{"formula": "adsorbate-free Ge(001)-(2×1)", "case": "reaction PH3(g) → PH2* + H* (dissociative adsorption; PH2 goes to the Si atom and H to the Ge atom) at the two atoms of one dimer (bare Ge and bare Si), 2.56 nm² surface cell", "xc": "rev-vdW-DF2//r2SCAN+rVV10", "remark": "r2SCAN+rVV10 missed its lab check on barriers", "Ea from the adsorbed state [eV]": 0.81, "energy of the transition state above the separated reactants [eV]": -0.20, "energy barrier of the reverse step [eV]": 1.30}
{"formula": "alpha-quartz SiO2", "sg": "P3221", "case": "B on Si's site next to a vacancy of O, net spin 1 μB at charge 0 and 0 μB at charge -1", "xc": "r2SCAN", "remark": "the pair isn't bound at some charges; such energies were too low in their lab check", "Eem for electron capture at q = 0 (vertical, if radiative) [eV]": 0.44, "E_abs for electron photoemission to the conduction band from q = -1 (vertical) [eV]": 4.99, "vertical photoluminescence energy for hole capture at charge -1 [eV]": 1.62, "vertical photoionisation energy for hole release from charge state 0 [eV]": 6.16}
{"formula": "polar Pca2₁ phase of Hf0.5Zr0.5O2 with 9.38 cat.% Si", "case": "zero stress, single Zr15Hf14Si3O64 SQS, single domain, axis 1 ∥ long axis, axis 3 ∥ P (fluorite reference)", "xc": "PBEsol", "remark": "not checked against measurements", "second-order elastic constant C44 [GPa]": 70, "second-order elastic constant C55 [GPa]": 40, "second-order elastic constant C66 [GPa]": 86}
{"formula": "ligand-exchange equilibrium [TaO(C2H4NO2)(OH)2(H2O)] + C2H5NO2 ⇌ [TaO(C2H4NO2)2(OH)(H2O)] + H2O in water", "case": "ligand, in any protonation state: glycinate", "xc": "DLPNO-CCSD(T)/CBS//B3LYP-D4 plus ωB97M-V/SMD solvation with no outer waters", "remark": "not checked against measurements, and ωB97M-V/SMD's mean absolute error on binding constants is 8.1 log units", "common logarithm of the reaction equilibrium constant at 25 °C": 2.4}